Within MS2, MoZrN2 (P-3m1, no. 164) (P-3m1 atomic arrangement with 25% mixed pairs) (remark: doubtful: it includes the strain energy of another functional's geometry) is found to have an energy difference ΔE with respect to the P3m1 ordered configuration of -15.21 meV/atom. Ni2SbO5 (I41/amd, no. 141) was studied in PBE+U, where its net magnetization equals 0.38 μB/atom. Within PBEsol, RuTaP2 (Pmm2, no. 25) is found to have a formation enthalpy of -0.69 eV/atom. TiHf2GeO8 (P2, no. 3) was studied in GLLB-SC, where its calculated VBM–CBM gap equals 5.42 eV. Within PET-OMAD-S+D3(BJ) (machine-learned potential), Sb2As2Se3Te3 (Pm, no. 6) (-1.2% [100] uniaxial strain) is found to have a cell volume per atom of 25.6 Å³ per atom. Within PET-OMat-S+D3(BJ) (machine-learned potential), ZnMgO2 (P3m1, no. 156) ((0001) plane strained biaxially by +2.4%) is found to have a min. optical phonon freq. at Γ (imag. as negative) of 139.7 cm⁻¹. Within rVV10, a free-standing 2D crystal of TiZrHf2S8 is found to have a directionally averaged hole effective mass (harmonic mean) of 0.238 m0. Ta2Si (I4/mcm, no. 140) was studied in MACE-MPA-0 (machine-learned potential) (remark: without LO-TO splitting), where its highest-frequency Γ mode without LO–TO splitting equals 377 cm⁻¹. L12 PdFe3 (ferromagnetic configuration) was studied in SCAN, where its net magnetization equals 2.29 μB/atom. ZrTiSe4 (P21/m) was studied in LDA, where its formation enthalpy equals -1.19 eV/atom. Within PBE, orthorhombic ZnGeN2 (under biaxial strain of +1% in the (001) plane, other dimensions fixed) is found to have a strain energy of 2.523 meV/atom and a direction-averaged in-plane stress σ_ip (positive for tension) of 3.926 GPa. Sc2Sb2Se3Te3 (Cm, no. 8) was studied in rev-vdW-DF2, where its formation enthalpy equals -0.77 eV/atom.